According to harmonic transition-state theory on RPBE//rev-vdW-DF2, the reaction SiH2* → SiH* + H* on Rh(100) (remark: no saddle, as the path falls straight to the products; a reactant or product has no intact minimum) has a log10 of the reverse rate coefficient in s⁻¹ per surface site at 300 °C, for unit coverages of the reacting species of -0.2. According to r²SCAN, a Zn atom (neighbours O at 1.94, 2.01 and 2.05 Å; H at 1.64 Å; nearest metal In at 3.10 Å; 1.64 Å from the defect) at an O vacancy with one H 4.0 Å away (charge -1; as H on metal; the missing O was bonded to 2 In and 2 Zn; the metals nearest to the vacant site are Ga at 1.6 Å, In at 1.6 Å, Zn at 2.1 Å, Ga at 3.2 Å and Zn at 3.4 Å) in non-crystalline In–Ga–Zn oxide with [In]:[Ga]:[Zn] = 3:1:1 (remark: such values missed their lab check; a learned potential made the glass; it may ionize in a larger cell; metals trap two of the electrons, and in HSE06 such forms are almost never as stable as charge +1; the sign means little, as η is near 1) has a nuclear quadrupole coupling constant C_Q of ⁶⁷Zn of 18.7 MHz and an EFG tensor asymmetry of 0.93. At the DD-PBE0 on HSE06 geometries level, a ruthenium substitutional on aluminum in wurtzite aluminum nitride (#186) (charge -1, spin 1, about C3v symmetry, nucleus: Al with 4 N at 1.82 to 1.90 Å, 3.15 Å from the atom with the most spin, mean of 6 alike) (remark: the ground state is unsure) shows a quadrupole coupling constant C<sub>Q</sub>(²⁷Al) of -5.55 MHz and a N↑ − N↓ in the atom's Voronoi cell of 0.021 electrons. At the LDA level, a PtSSe (S-Pt-Se from the bottom) on PtSe<sub>2</sub> bilayer as its top layer slides from the AbC AcB into the AbC BaC stacking (sites labeled bottom to top, uppercase for anions and lowercase for cations, strained to the same lattice parameter) (remark: not checked against measurements) shows a lattice parameter a of 3.636 Å, a change in the electrostatic potential rise from the vacuum below to the vacuum above of -235.7 mV, a switchable P_2D (half the absolute change in vertical dipole per area) of 1.044 pC/m, an interlayer sliding barrier, starting from the AbC BaC stacking of 44.49 meV per unit cell, an areal sliding energy barrier out of AbC BaC stacking of 3.885 meV Å⁻² and an interlayer sliding barrier, starting from the AbC AcB stacking of 27.02 meV per unit cell. According to rev-vdW-DF2, the band of the C-C stretch of CH bonded to two C and Ru (mixed with the bend of CH bonded to two C and Ru; scissor of CH2 bonded to two C; the higher in wavenumber of 2 such; one mode per cell) at the reacting site after the step Ru(chd)(CO)3 → Ru(chd)(CO)2* + CO (chd = 1,3-cyclohexadiene) on α-cristobalite SiO<sub>2</sub>(101) surface with 4.9 single silanol groups per nm² (computational cell 1.6 nm² in area) (remark: the product may have lower forms) has a d<sub>avg</sub> of the bonds involved in the stretching mode of 1.421 Å. At the LDA on PBEsol geometries level, antisite disorder in Cr<sub>3</sub>Si (trichromium silicide) (#223) (LRO parameter η = 0.75 (η = 1 perfectly ordered, η = 0 random), spins initialized parallel) shows a N(E<sub>F</sub>) of 0.80 states/(eV atom) and a total energy per atom referenced to the perfect lattice of 0.131 eV/atom. According to BEEF-vdW on rev-vdW-DF2 geometries, an ordered monolayer of the carboxylic acid C7HF5O2 (R-COOH → RCOO* + H*, R = pentafluorophenyl, H* on a surface anion) on clean monoclinic HfO<sub>2</sub>(001) (grafting density 1.9 molecules/nm², 1 per simulation cell) (remark: this kind of calculation missed its lab check; such changes were mostly too negative; the surface may rebuild to a lower form; the reference surface relaxed to a lower form) has a work function shift ΔΦ on coating (vacuum-level step, excluding band bending) of -0.91 eV. At the r²SCAN level, Ta on the Cu site at the CSL interface between Al-terminated θ-CuAl<sub>2</sub>(001) and O-terminated α-quartz SiO<sub>2</sub>(0001) (Cu-site substitutional solute 1.9 Å off the interface plane, 1 solute per 1.08 nm², 3:5 surface-cell ratio, 15° in-plane rotation, SiO<sub>2</sub> under 3.5% and -0.4% strain) (remark: not checked against measurements; an idealized interface, with no sites tried inside the SiO2; the partner has distorted) shows an energy change on moving the solute from a substitutional site in bulk CuAl<sub>2</sub> to the segregation site of -1.13 eV. According to HSE06, interstitial H near the HfO<sub>2</sub>/GaAs(110) interface (0.2 Å into the GaAs from interface 2, the lower (110) face of GaAs against HfO2, bonded to 1 O at charge +1, bonded to 2 Hf at charge -1) (remark: one site in one model; one charge is only metastable; this method missed its lab check; includes rebonding) has a vertical trap level above E<sub>V</sub> of GaAs, charge state 0 → +1 of -0.09 eV, a Franck-Condon shift in the final state of the 0 → +1 charge transition of 1.59 eV and a mass-weighted atomic displacement on charge capture or emission, ΔQ (+1/0) of 7.4 amu^½ Å. According to r²SCAN, an O atom (bonded to 3 In and 1 Zn; 2.40 Å from the defect) at interstitial H (charge +1; as a hydroxyl; nearest metals Zn at 2.3 Å, Zn at 2.3 Å, In at 2.5 Å, In at 2.6 Å and In at 2.7 Å) in amorphous In-Zn-O with In:Zn = 5:1 (remark: not checked against measurements; a learned potential made the glass; without the cell's charged background, about 0.2 eV higher per unit of positive charge; with the core hole its sign may differ) has an initial-state contribution to the O 1s binding energy shift from the average over O atoms in the defect-free film of -0.11 eV and an O 1s binding energy shift in the initial-state approximation, relative to the same atom without the defect of 0.11 eV. At the TASK level, the N_Si–H complex near the Si(001)/Si<sub>3</sub>N<sub>4</sub> interface (Si side of interface 1, d = 2.1 Å) (remark: one site in one model; one charge is only metastable; includes a wider rearrangement of the stack; the same calculation in HSE06 missed its lab check) shows a (+2/+1) charge transition level above the Si VBM of -0.18 eV, a (+2/0) charge transition level above the Si VBM of -0.72 eV and a (+1/0) charge transition level above the Si VBM of -1.26 eV. At the rev-vdW-DF2 level, an ordered monolayer of the sulfonic acid C18H38O3S (R-SO3H → RSO3* + H*, R = octadecyl, H* on a surface anion) on bare rutile SnO2(110) (2.33 molecules per nm², 1 per cell) (remark: sensitive to the slab's thickness) shows a number of tail bonds in the gauche conformation of 0 per cell, a mean number of surface anchoring bonds of 2 per molecule and an average O–Sn bond length (molecule–surface) of 2.17 Å. At the ωB97M-V/SMD//B3LYP-D4 level, the aqueous cleavage of the Si-O bond of Si(OH)3-OAl(OH)3⁻ (a cluster model of a silicate of Al) by F⁻ (3 additional explicit H₂O, etchant at 1 mol L⁻¹, associative reaction path) (remark: this method missed its lab check; continuum solvation is poor at so high a charge; the metal has fewer neighbors than in many solids, so may react far more easily than its film; the metal may hold too few waters; forms with a further bridge, which can be much lower, were left out) shows a largest free energy barrier at 25 °C measured from the reactants or any preceding minimum of 89.9 kJ/mol and a log10 of the reaction rate per bond in 1/s from the Eyring equation at 25 °C with 1 M etchant of -3.0. At the r2SCAN with HSE06 band edges level, a carbon substitutional on sulfur in zinc blende ZnS (remark: such peaks were too low in GaN) shows an E<sub>em</sub> (radiative h⁺ capture, initial charge -2) of 1.60 eV. At the PBEsol on HSE06 geometries level, a nickel substitutional on hafnium in hafnon (hafnium silicate) (spin-1 center in the 0 charge state, symmetry close to C1) shows a net unpaired spin on all hafnium atoms combined of 0.01 electrons, a net unpaired spin on all nickel atoms combined of 1.62 electrons, a net unpaired spin on all oxygen atoms combined of 0.35 electrons and a net unpaired spin on all silicon atoms combined of 0.01 electrons. According to B3LYP-D4/C-PCM with no outer waters, [Ag(C<sub>2</sub>H<sub>3</sub>O<sub>2</sub>)<sub>2</sub>]⁻(aq) (linear, singlet, ligand bound by 2 carboxyl O; ligand, in any protonation state: acetate) has an Ag–O(carboxyl) distance of 2.129 Å. At the harmonic transition-state theory on RPBE//rev-vdW-DF2 level, the reaction Al(CH3)3* → Al(CH3)2* + CH3* on Al-terminated γ-TiAl(110) precovered with 6.6 I per nm² (slab area 1.37 × 10⁻¹⁴ cm² per cell) (remark: the surface itself rearranges; the saddle has no imaginary mode on a rigid slab; the layer rearranges into a higher form than its reference, and a lower one may exist; may include a further rebuilding of the surface; getting through the layer probably has a higher barrier; may be too fast, as any rise to the separated fragments isn't counted; the reactant is unbound in this method, so this means little) shows a log10 of the rate constant of the forward reaction in s⁻¹ at 200 °C of -23.6, a log10 of the rate constant of the forward reaction in s⁻¹ at 300 °C of -17.9 and a log10 of the rate constant of the forward reaction in s⁻¹ at 400 °C of -13.9. According to rev-vdW-DF2//r2SCAN+rVV10, SiMe4 adsorbed on Si0.5Ge0.5(100), with OH on each dimer's Si and H on its Ge, on alternate sides of the row (coverage 0.82 per nm², intact) (remark: not checked against measurements; one random arrangement of the alloy) has an adsorption energy (negative if bound) of -0.38 eV. According to r²SCAN, a scandium substitutional on aluminum in ordered In<sub>0.125</sub>Al<sub>0.875</sub>N (#8) (alloy with ordered site occupancy, 2a crystallographic site with 4 adjacent nitrogen atoms, 1.91 Å away on average) has a closest scandium–nitrogen distance, charge state +1 of 2.06 Å, a magnitude of the Sc displacement from its lattice site for defect charge +1 of 0.06 Å, a closest scandium–nitrogen distance, charge state 0 of 2.05 Å and a magnitude of the Sc displacement from its lattice site for defect charge 0 of 0.04 Å. At the HSE06 (relaxed in HSE06) + transition-state theory with r2SCAN prefactors level, interstitial H in amorphous In-W-Zn oxide (In:W:Zn = 3:1:2) (155-atom sample no. 3) (remark: a learned potential made the glass; the activation energy is too high, to judge by measurements on In-Ga-Zn oxides) shows an activation energy of diffusion for the defect in the +1 charge state, 100–400 °C of 1.23 eV and a base-10 logarithm of the diffusivity prefactor D<sub>0</sub> in cm²/s in the +1 charge state, 100–400 °C of -1.5. According to PBEsol on HSE06 geometries, a hafnium substitutional on aluminum paired with a vacancy on the aluminum sublattice in θ-alumina (charge +1, spin 3/2, on the Al site with 4 O at a mean 1.77 Å and the Al site with 4 O at a mean 1.77 Å, about Cs symmetry, nucleus: O with 3 Al at 1.76 to 1.89 Å, 2.46 Å from the atom with the most spin, mean of 2 alike) (remark: the ground state is unsure) has a ¹⁷O Fermi contact term of -7.21 MHz, a ¹⁷O anisotropic HFCC A<sub>aniso</sub> (A∥ = A<sub>iso</sub> + 2A_aniso) of -8.30 MHz, a ¹⁷O quadrupolar coupling constant C<sub>Q</sub> of 0.80 MHz and a N↑ − N↓ in the atom's Voronoi cell of 0.152 electrons. According to LC-ωPBE-D3(BJ)/SMD//B3LYP-D4, the aqueous TiF<sub>3</sub>-OTi(OH)<sub>3</sub> + HF<sub>2</sub>⁻ reaction (Ti–O cleavage, TiO<sub>2</sub> cluster model) (3 extra explicit H2O, [etchant] = 1 M, incoming ligand coordinates to the metal first) (remark: this method missed its lab check; includes the metal's uptake of water; the metal may hold too few waters; forms with a further bridge, which can be much lower, were left out) has a G(reactant complex) − G(separated reactants) at 25 °C of -32.6 kJ/mol, a ΔG‡(TS1) vs. separated reactants (Ti–F formation + H transfer, 25 °C) of -8.8 kJ/mol, a ΔG of the first intermediate (bond unbroken, new non-aqua ligand on the metal) vs. separated reactants at 25 °C of -57.9 kJ/mol, a relative Gibbs energy of TS2 (Ti-F formation and H transfer, 25 °C, separated reactants = 0) of -21.9 kJ/mol and a Gibbs free energy change at 25 °C from the separated reactants to the second intermediate, with the bond intact and a new non-water ligand on the metal center of -82.6 kJ/mol. According to r²SCAN, an O atom (bonded to 2 Ga and 1 Zn; 2.60 Å from the defect) at interstitial H (charge -1; as H on metal; nearest metals Ga at 1.5 Å, Zn at 2.3 Å, Ga at 3.1 Å, Ga at 3.2 Å and Ga at 3.2 Å) in non-crystalline In–Ga–Zn oxide with [In]:[Ga]:[Zn] = 1:2:1 (remark: not checked against measurements; a learned potential made the glass; usually not the lowest form at this charge; without the cell's charged background, about 0.2 eV higher per unit of positive charge; with the core hole its sign may differ) has an initial-state contribution to the O 1s binding energy shift from the average over O atoms in the defect-free film of -0.52 eV and an O 1s binding energy shift in the initial-state approximation, relative to the same atom without the defect of -0.05 eV. According to r2SCAN on r2SCAN+rVV10 geometries, a surface Zn atom (bonded to 4 O, and to O of the adsorbate; 1.1 Å below the adsorbate-free surface's top heavy atom; one of 4 alike) beside reacted HCOOH (split into OH (on Zn) and CHO (on O and Zn)) on hydroxylated wurtzite ZnO(0001) (5.6 bridging OH/nm²) (areal coverage of 0.92 per square nanometer) (remark: the slab has an unscreened polarization field; other products may be lower) has a Bader atomic charge q(Zn) in the electronic ground state of 1.33 e, a Zn Bader charge (core-hole state, incl. hole charge) of 1.91 e and a difference between the highest and lowest initial-state Zn 2p3/2 shifts of like atoms of 0.15 eV.